First-principles data

## ZnF2(110) carrying one additional ZnF2 formula unit, reaction ZnCl* + F* → ZnFCl(g) at the added Zn atom (originally bonded to 5 F), 1.65 nm² cell
HSE06-D3(BJ)//r²SCAN+rVV10 results
remark: not checked against measurements
E_des of the etch product: 1.95 eV

## SiO2/Si0.75Ge0.25(110) system with the in-plane lattice parameter fixed to that of Si, Si atom (bonded to 1 H at 1.49 Å and 3 Si at 2.28 to 2.33 Å; bonded to the added H; 1.0 Å into the Si0.75Ge0.25 from the interface) at interstitial H (charge -1; at the interface) in a stack
r²SCAN ΔSCF on HSE06 geometries results
remark: atoms' shifts narrowly missed their lab check; one small model of the interface; the frozen core made Si's shifts 12% too large in test molecules
Si 2p core-level shift relative to the same atom in the defect-free structure: -1.59 eV